DFT results

r2SCAN meta-GGA gives Ru substituting for Sc at the Σ5 (310)[001] symmetric tilt grain boundary in L1_2-Al$_3$Sc (1 solute atom per 1.06 nm²) (remark: not checked against measurements; the solute relaxes over 1 Å off that site) a segregation energy at the most stable site, relative to a substitutional site in bulk Al$_3$Sc (negative = favorable segregation) of -1.08 eV.
PBEsol on rescaled r2SCAN geometries predicts that the H_i-O_Ir defect pair (O off-center) in iridium (Fm-3m) (periodic simulation cell of 108 sites) (remark: not checked against measurements; may include binding to the vacancy beside O) has a binding energy (most stable structure identified, positive for attraction and negative for repulsion) of 0.918 eV.
RPBE//rev-vdW-DF2 gives C2 on Al-terminated RuAl(100) (remark: the same calculation in rev-vdW-DF2 missed its lab check) a formation energy ΔE$_f$ with respect to gaseous CH$_4$ and H$_2$ of 4.44 eV.
rev-vdW-DF2 predicts that TaH* + H* → Ta* + H$_2$* on TaSi$_2$ (10-12), Si-terminated surface has a Ta–H distance in the transition state, breaking bond of 2.46 Å, a length of the forming H-H bond at the TS of 1.00 Å, a magnitude of the TS imaginary frequency with the slab atoms held fixed of 118 1/cm, a transition-state net Bader charge of the adsorbate of 0.30 e and a zero-point energy correction to the forward activation energy of -0.05 eV.
LDA on r2SCAN+rVV10 geometries predicts that a freestanding anatase-phase (I41/amd) TiO$_2$ nanosheet with (001) faces and 6 cation layers (after in-plane lattice relaxation, areas referred to the as-cut slab, bare surfaces) (remark: not checked against measurements; these methods wrongly put other TiO2 phases below rutile) has an energy relative to bulk rutile (P42/mnm) of 263.1 meV per cation and a bulk energy difference ΔE (parent crystal minus P42/mnm rutile) of -35.8 meV per cation.
r2SCAN ΔSCF on r2SCAN+rVV10 geometries predicts that a surface Ru atom (bonded to H and 9 Ru; 1.2 Å below the adsorbate-free surface's top heavy atom; one of 2 alike) beside intact adsorbed SiMe3(NEt2) on Ru(0001), with a quarter layer of O in hcp hollows (2×2) (coverage 0.99 per nm²) (remark: its lab check passed, but had no case like this) has a Ru 3d5/2 binding energy (referenced to the Fermi level, calibrated to one measured line) of 279.55 eV, a Ru 3d5/2 binding energy shift relative to the substrate peak of -0.45 eV, an initial-state Ru 3d5/2 chemical shift referenced to the substrate signal of -0.41 eV and a final-state (screening) contribution to the Ru 3d5/2 binding energy shift from the substrate line of -0.04 eV.
r2SCAN + T-matrix and Boltzmann transport gives interstitial Cu in 3C-SiC (F-43m) (charge +1, no free-carrier scattering) (remark: this method missed its lab check on dopants that give free carriers; the defect's scattering is probably a little low; may not be converged in the phonon mesh) a critical defect concentration for a 10% drop in κ$_L$ at 300 K of 2.6e+18 cm⁻³ and a critical defect concentration for a 50% drop in κ$_L$ at 300 K of 7.2e+19 cm⁻³.
LAK on r2SCAN geometries gives an O vacancy (charge +1; the missing O was bonded to 4 In; nearest metals In at 1.9 Å, In at 2.1 Å, In at 2.4 Å, In at 2.9 Å and In at 3.7 Å) in a-In-Zn-O (cation ratio In:Zn = 5:1) (remark: not checked against measurements; a learned potential made the glass; it may ionize in a larger cell; this form is never the stable one in HSE06) an RMS field spread σ$_B$ of the whole In, Ga and H EPR hyperfine pattern about its center of gravity of 323.9 mT, a standard deviation of the full EPR spectrum due to In, Ga and H hyperfine splittings excluding the largest-contributing nucleus of 48.0 mT and a normalized participation ratio of the spin density (~170-atom cell) of 0.053.
rev-vdW-DF2//r2SCAN+rVV10 predicts that the etch step (*O)3SnF + HF(g) + H2O(g) → (*O)2SnF2···*OH + H2O(g) (HF adding across the Sn-O back bond, with H2O as the proton's relay; Sn in place of the reacting Si atom) on hydroxylated (101) face of α-cristobalite (SiO$_2$) bearing 4.9 Q³ silanols per nm² (supercell cross-section 1.63 nm²) (remark: r2SCAN+rVV10 missed its lab check on barriers; no saddle was found; the barrier from the intact adsorbed state is unknown) has an overall E$_a$ (max. rise from any state to a later one, incl. desorption) of 0.81 eV.
r2SCAN+rVV10 gives wurtzite AlN with In on 8.33% of the cation sites and Y on 8.33% of the cation sites (stress-free, one quasi-random Al40In4Y4N48 cell) (remark: not checked against measurements) a cell parameter a of 3.197 Å and a lattice constant c of 5.091 Å.
ωB97X-D3(BJ) predicts that gaseous GeMeEt (name: ethyl(methyl)germanium) has a center-to-ligand Ge-C separation of 1.990 Å and a C–Ge–C angle of 96 °.
r2SCAN+rVV10 gives the reaction Mo(CO)6 → Mo(CO)5* + CO on a-InGaZnO$_4$ slab with 6.9 surface OH per nm² (simulation cell cross-section 1.16 nm²) (remark: one patch of a glass that a learned potential made; the slab has a lower form) an interatomic distance across the newly formed Mo–O bond in the relaxed product of 2.27 Å.